Calculated properties

crystal & symmetry & theory & volume [Å³ per atom] \\
\hline
magnesium cadmium mercury telluride (Mg$_2$CdHg$_2$Te$_5$) & C222, no. 21 & PBEsol & 34.0 \\
intermetallic LiZrRhPb & F$\bar{4}$3m, no. 216 & r²SCAN & 17.4 \\